DFT results

orthorhombic CdPb4S5 (100) (Immm), 6.1 Å thick layer by r2SCAN => surface energy 0.67 J/m²
monoclinic Ba2SbSnP (100) (P2_1/m), 22.1 Å thick layer by PET-OMAD-S (machine-learned potential) => surface energy 0.24 J/m²
orthorhombic AgYBaSe3 (110) (Cmcm), 12.1 Å thick layer by r2SCAN => surface energy 0.62 J/m²
orthorhombic Rh3Ta2 (010) (Fdd2), 9.8 Å thick layer by r2SCAN+SOC => surface energy 2.88 J/m²
orthorhombic SnAu3La3Mg2 (010) (Amm2), 19.6 Å thick layer by BEEF-vdW (remark: doubtful: it includes the strain energy of another functional's geometry) => surface energy 1.05 J/m²
trigonal Ca2SrN2 (11-20) (P-3m1), 9.8 Å thick layer by HSE06 => surface energy 1.09 J/m²
AuSnBi (F-43m), (110) surface, 4.8 Å film by vdW-DF-C09 => surface energy 0.66 J/m²
Mg4In5Ga (P-1), (001) surface, 13.5 Å film by r2SCAN+D3(BJ)-ATM => surface energy 0.75 J/m²
tetragonal MgRbSb (100) (P4/nmm), 7.3 Å thick layer by LDA => surface energy 0.53 J/m²
Sr3Ca5 (R-3m), (11-20) surface, 10.0 Å film by TM (remark: doubtful: it includes the strain energy of another functional's geometry) => surface energy 0.58 J/m²
Sr6GeN2 (C2/m), (110) surface, 9.5 Å film by PBEsol => surface energy 0.43 J/m²
ilmenite-type nickel titanate (11-20), 7.5 Å thick layer by LDA+U (remark: not the ground state; doubtful: it includes the strain energy of another functional's geometry) => surface energy 1.96 J/m²
monoclinic HgCd2SeTe2 (010) (Cm), 4.5 Å thick layer by N12-SX (remark: doubtful: it includes the strain energy of another functional's geometry) => surface energy 0.14 J/m²
rhombohedral AgAuPt2Sc4 (11-20) (R-3m), 9.3 Å thick layer by MACE-MPA-0 (machine-learned potential) => surface energy 0.95 J/m²
orthorhombic zinc diphosphide (010) (Pna2_1), 5.1 Å thick layer by LDA (remark: doubtful: it includes the strain energy of another functional's geometry) => surface energy 1.18 J/m²
tetragonal Zn2MgTe3 (100) (I-4m2), 8.7 Å thick layer by HSE06 => surface energy 0.29 J/m²
rhombohedral BiMoF6 (10-10) (R-3), 4.9 Å thick layer by WC (remark: doubtful: it includes the strain energy of another functional's geometry) => surface energy 0.34 J/m²
tetragonal GaPdZr2 (110) (P4/mmm), 6.4 Å thick layer by HSE06 (remark: doubtful: it includes the strain energy of another functional's geometry) => surface energy 1.57 J/m²
monoclinic RbSbO2 (001) (C2/c), 9.3 Å thick layer by PBEsol => surface energy 0.31 J/m²
tetragonal Pd2La2Ge (100) (P4/mbm), 11.3 Å thick layer by HSE06 (remark: doubtful: it includes the strain energy of another functional's geometry) => surface energy 0.95 J/m²
RaS2 (C2/c), (010) surface, 4.8 Å film by HSE12s (remark: doubtful: it includes the strain energy of another functional's geometry) => surface energy 0.41 J/m²
hexagonal Ru2Y (10-10) (P6_3/mmc), 4.5 Å thick layer by PBEsol => surface energy 2.07 J/m²
monoclinic AlVO3 (001) (P2_1/m), 14.0 Å thick layer by r2SCAN (remark: not the ground state) => surface energy 0.67 J/m²
tetragonal Co3WTi4 (110) (P4/mmm), 4.3 Å thick layer by MACE-MPA-0 (machine-learned potential) => surface energy 1.96 J/m²